Computed values

Task: estimate the B3LYP-D4/C-PCM result for aqueous Si–Si hydrolysis of the silicon model cluster SiH$_2$(SiH$_3$)–SiH$_3$ (direct pathway with no adduct intermediate, in pure water, 2 extra water molecules treated explicitly) (remark: this method missed its lab check).
Answer: Gibbs energy rise at 25 °C (between the two points that set ωB97M-V's barrier) 165.8 kJ/mol

Q: What does RPBE//rev-vdW-DF2 give for HfCpCl adsorbed on Si-terminated HfSi(210) (axes b < c < a) (remark: the same calculation in rev-vdW-DF2 missed its lab check)?
A: The formation energy (against Hf(s), CH4(g), HCl(g) and H2(g)) is 3.46 eV.

Q: What does r²SCAN with a full core hole give for an O atom (neighbours Ga at 1.98 Å (which has 5 O), In at 2.08 Å (5 O), In at 2.24 Å (6 O), Zn at 2.30 Å (5 O)) in low-density a-InGaZnO$_4$ (ρ = 5.53 g/cm³) (quenched, defect-free, sample ID 7, 1 eV broadening applied, energy calibrant: measured ZnO peak) (remark: such values missed their lab check; a learned potential made the glass)?
A: The onset of the O K-edge absorption (where the cross-section reaches 0.25 Mb) is 531.70 eV, the centroid of the O K-edge absorption (over 528 to 548 eV) is 538.17 eV and the peak energy of the O K-edge absorption (the only peak) is 534.5 eV.

Task: estimate the r²SCAN molecular dynamics result for the recoil ejection of Cl from the surface of monoclinic HfO$_2$($\bar{1}$11), initially bare, with 0.8 HCl per nm² added (Cl knocked outward at 0° to the surface normal, no atom higher, 3 Cl-Hf bonds to the substrate, 1.31 nm² supercell at 0 K) (remark: not checked against measurements; it probably comes clear as an ion, and the cost of making it neutral is counted).
Answer: outward kinetic energy left to the Cl once it has escaped (estimated after a recoil of 6.194 eV) 0.14 eV

Q: What does RPBE//rev-vdW-DF2 give for the reaction Ir(MeCp)(cod)* → Ir(cyclo[CCH2CH2CHCHCH2CH2CH])(MeCp)* + H* on Ir(211) precovered with 7.7 O per nm² (1.82 nm² cell, cod: 1,5-cyclooctadiene) (remark: it binds differently on the clean surface)?
A: The energy of the transition state less that on the clean surface, both relative to the gas is 5.29 eV.

Task: estimate the HSE06-D3//r²SCAN+rVV10 result for CO adsorption on the bare tetragonal-phase SrTiO$_3$(001) slab, SrO termination (0.83 intact molecules per nm²) (remark: the real surface's reconstruction is left out; a bond of the surface opens).
Answer: adsorption energy (negative if bound) -1.26 eV

Task: estimate the DD-r²SCAN result for a vacant aluminum site paired with a scandium-for-aluminum substitution in wurtzite AlN [P6$_3$mc, No. 186] (lowest formation energy configuration for each q) (remark: not checked against measurements).
Answer: transition level above valence band (-2/-3) 3.39 eV, pressure coefficient of the transition level's height above the valence band (-2/-3) 6 meV/GPa and pressure coefficient of the transition level's depth below the conduction band (-2/-3) 38 meV/GPa

Task: estimate the rev-vdW-DF2 result for the band of the Si-O stretch of OH bonded to Hf and Si (mixed with the Hf-O stretch of O bonded to Hf and La; one mode per cell) at the reacting site after the step La-O-H* + HfCl4 → La-O-HfCl3* + HCl (earlier: LaCp3 binds at O-H and loses Cp as CpH, then H2O replaces the grafted group's Cp with OH, releasing CpH (twice)) on (101) surface of α-cristobalite SiO$_2$ with 4.9 Q³ silanols/nm² (1.6 nm² supercell) (remark: not checked against measurements; the product may have lower forms).
Answer: infrared intensity (per cell, field normal to the surface) 39 km/mol

Task: estimate the optB88-vdW//rev-vdW-DF2 result for C(ads) on TaSi$_2$(10$\bar{1}$2) (Si termination, O precoverage 5.9 nm⁻²) (1.53 nm² surface supercell) (remark: the same calculation in rev-vdW-DF2 missed its lab check on clean surfaces; the surface itself rearranges).
Answer: formation energy (against CH4(g) and H2(g)) 1.44 eV and change in adsorption energy from the clean surface (positive if weaker) -0.36 eV

Q: What does r²SCAN+rVV10 give for the etch step CCl4(g) → CCl (on 4 Ni) + 3 Cl (each on 4 Ni) (CCl4 breaking its C-Cl bond) on adsorbate-free Ni(100) (surface unit cell of 0.96 nm²) (remark: not checked against measurements; no saddle was found)?
A: The activation barrier (from the start of the path) is 0.00 eV.

Task: estimate the DD-PBE0 on HSE06 geometries result for an yttrium-for-zirconium substitution paired with a magnesium-for-zirconium substitution in monoclinic ZrO$_2$ [P2$_1$/c, No. 14] (charge 0, spin 1/2, about C1 symmetry, nucleus: O with 3 Zr at 2.06 to 2.16 Å, 3.33 Å from the atom with the most spin).
Answer: isotropic ¹⁷O hyperfine coupling a -12.6 MHz, axial ¹⁷O hyperfine coupling b (A∥ = a + 2b) -11.7 MHz, quadrupole coupling eQVzz/h of ¹⁷O 0.70 MHz and net spin on the atom (in its Voronoi cell) 0.068 electrons

Q: What does DFT (r2SCAN) give for the Mn_Ru substitution at the CSL Σ7 (321)[$\bar{1}$11] symmetric tilt boundary in RuAl (CsCl structure) (most energetically favourable site, 1 impurity atom per 1.00 nm²)?
A: The shortest Mn-Al distance from the solute is 2.52 Å, the shortest Mn-Ru distance from the solute is 2.63 Å, the Bader charge of the Mn solute is -0.17 e, the Hirshfeld magnetic moment of the Mn solute is 3.37 μB and the Voronoi volume of the Mn solute is 13.2 Å³.